Computed values

Mo3IrPt2 (P2/m), (100) surface, 14.6 Å film by v2-sregTM => density of states within about 0.2 eV of the Fermi level 0.715 states/eV per atom
TiV₂C₂(010) surface (Immm, No. 71), 8.0 Å thick by HISS => density of states within about 0.2 eV of the Fermi level 0.374 states/eV per atom